Formula	Functional	Remark	Result
orthorhombic SrSn(010) deposited on orthorhombic BaMgF$_{4}$(010)	r2SCAN+rVV10	this method failed a lab check: work of separation	work of interfacial separation 0.408 J m-2
cubic Xe(110)/orthorhombic Ca$_{2}$SiO$_{4}$(100) interface	r2SCAN+rVV10 with HSE06 band edges	-	valence band offset ΔE$_{v}$ (positive if lower in Ca$_{2}$SiO$_{4}$) -2.49 eV; conduction band offset ΔE$_{c}$ (positive if lower in Ca$_{2}$SiO$_{4}$) -1.45 eV
I-42d AgInS2(101) on I41/amd HfSiO4(100)	r2SCAN+rVV10	-	work of interfacial separation 0.529 J m-2; shortest interatomic distance across the interface 2.22 Å; interface dipole potential step ΔV 0.348 eV
cubic V(110) deposited on cubic CoGa(110)	r2SCAN+rVV10	-	work of interfacial separation 5.45 J m-2; shortest interatomic distance across the interface 2.50 Å; contact potential difference 0.274 eV